{"compound": "trigonal SrVAsO₆", "space_group": "P312, #149", "system": "in the unit cell of BaVAsO₆", "method": "DFT-r2SCAN", "calculated direct band gap [eV]": 2.005}
{"compound": "monoclinic RuO₄", "space_group": "C2/c, #15", "system": "(001) in-plane biaxial strain of +2%", "method": "PET-OMat-S+D3(BJ) (machine-learned potential)", "average volume per atom [Å^3/atom]": 16.2}
{"compound": "rhombohedral Rb₂CaSe₂O₈", "space_group": "R3̄m, #166", "system": "in the unit cell of Rb₂PbSe₂O₈", "method": "DFT-PBEsol", "modulus of rigidity (Hill average) [GPa]": 14.73, "Young's modulus (Voigt–Reuss–Hill average) [GPa]": 38.09, "second-order elastic constant C11 [GPa]": 53.84, "second-order elastic constant C12 [GPa]": 28.52, "second-order elastic constant C13 [GPa]": 14.63}
{"compound": "orthorhombic Sr₄AuZn₃", "space_group": "Pmm2, #25", "system": "(001) in-plane biaxial strain of -1%", "method": "HISS+SOC", "calculated E_gap [eV]": 0.00}
{"compound": "rhombohedral NiCuF₆", "space_group": "R3̄, #148", "method": "MACE-MPA-0 (machine-learned potential)", "second-order elastic constant C44 [GPa]": 46.65, "Voigt-Reuss-Hill Poisson ratio ν_VRH": 0.097, "polycrystalline longitudinal sound velocity [km/s]": 4.631, "S-wave velocity of the polycrystalline material [km/s]": 3.094, "elastic Debye temperature θD [K]": 435.6}
{"compound": "tetragonal NiCo₆Ag", "space_group": "P4/mmm, #123", "system": "at 3 GPa", "method": "DFT-PBEsol", "density of states within about 0.2 eV of the Fermi energy [states/eV per atom]": 1.152, "spin polarization P close to the Fermi level [%]": -74.03, "max. atomic spin moment ms [μ_B]": 1.705}
{"compound": "Li2MoO4", "space_group": "Fd-3m", "method": "DFT-HSE06", "electron effective mass m* [mₑ]": 2.23}
{"compound": "tetragonal LaY₃Ag₄O₄", "space_group": "I4mm, #107", "method": "MACE-MPA-0 (machine-learned potential)", "average volume per atom [Å^3/atom]": 19.4}